HSE06 predicts that the B-H pair (B_{Si}–Hᵢ) in beta-silicon nitride (charge -1, spin 1/2, about C1 symmetry, nucleus: N with 1 B at 1.62 Å and 2 Si at 1.73 Å, 2.35 Å from the atom with the most spin) (remark: this charge is never the stable one) has an isotropic hyperfine parameter A_iso of ¹⁴N of 6.89 MHz, a ¹⁴N dipolar HFCC A_dip (A∥ = A_iso + 2A_dip) of 4.00 MHz, a ¹⁴N nuclear quadrupole coupling constant of -2.42 MHz, an EFG asymmetry parameter η of 0.32, a Voronoi spin population of the atom of 0.065 electrons and a Ns↑ − Ns↓ in the atom's PAW sphere of 0.003 electrons. DD-PBE0 on HSE06 geometries predicts that a substitutional Ge impurity at the N site (Ge_{N}) in gallium nitride (GaN) (charge +2, spin 3/2, about C3v symmetry, nucleus: N with 4 Ga at 1.90 to 1.96 Å, 3.32 Å from the atom with the most spin, mean of 3 alike) has an isotropic hyperfine parameter A_iso of ¹⁴N of 2.95 MHz, a ¹⁴N dipolar HFCC A_dip (A∥ = A_iso + 2A_dip) of 1.43 MHz, a ¹⁴N nuclear quadrupole coupling constant of 0.46 MHz and a Voronoi spin population of the atom of 0.076 electrons. PBEsol on HSE06 geometries predicts that the vacancy-vacancy pair (V_{O}–V_{O}) in sinoite (disilicon dinitride oxide) (charge +1, spin 1/2, about Cs symmetry, nucleus: N with 3 Si at 1.69 to 1.78 Å, 1.69 Å from the atom with the most spin, mean of 2 alike) (remark: this charge is never the stable one) has an isotropic hyperfine parameter A_iso of ¹⁴N of 11.4 MHz, a ¹⁴N dipolar HFCC A_dip (A∥ = A_iso + 2A_dip) of 3.04 MHz, a ¹⁴N nuclear quadrupole coupling constant of -2.02 MHz and a Voronoi spin population of the atom of 0.061 electrons. PBEsol on HSE06 geometries gives an Al antisite on the N site (Al_{N}) in aluminum nitride (AlN) (charge -1, spin 1/2, about Cs symmetry, nucleus: N with 4 Al at 1.84 to 1.90 Å, 3.21 Å from the atom with the most spin, mean of 2 alike) an isotropic hyperfine parameter A_iso of ¹⁴N of 3.60 MHz, a ¹⁴N dipolar HFCC A_dip (A∥ = A_iso + 2A_dip) of 0.68 MHz, a ¹⁴N nuclear quadrupole coupling constant of -0.79 MHz and a Voronoi spin population of the atom of 0.014 electrons. r²SCAN on HSE06 geometries predicts that interstitial N (Nᵢ) in cubic boron nitride (BN) in F4̄3m (charge 0, spin 1/2, about D2 symmetry, nucleus: N with 1 N at 1.27 Å and 2 B at 1.44 Å, part of the defect and with the most spin, mean of 2 alike) (remark: in a test radical the isotropic part was over 25% off the all-electron value) has an isotropic hyperfine parameter A_iso of ¹⁴N of 19.3 MHz and a ¹⁴N dipolar HFCC A_dip (A∥ = A_iso + 2A_dip) of 23.3 MHz.